According to PET-OMat-S (machine-learned potential), rhombohedral ordered NiGe<sub>0.25</sub>Si<sub>0.75</sub> (R3, rhombohedral) has a single-crystal elastic constant C44 of 24.55 GPa, a Voigt-Reuss-Hill Poisson ratio ν<sub>VRH</sub> of 0.401, a longitudinal sound speed in the polycrystalline material of 5.526 km s⁻¹, a polycrystalline transverse sound velocity of 2.249 km s⁻¹ and a Debye temperature Θ<sub>D</sub> from the average sound velocity of 332.3 K.
At the PET-OMat-S+D3(BJ) (machine-learned potential) level, orthorhombic GaAl<sub>6</sub>PAs<sub>6</sub> (Imm2, orthorhombic) ([010], [100] shear strain component = +3%) shows a total energy per atom referenced to zero strain of 1.824 meV atom⁻¹ and a shearing stress of 0.837 GPa.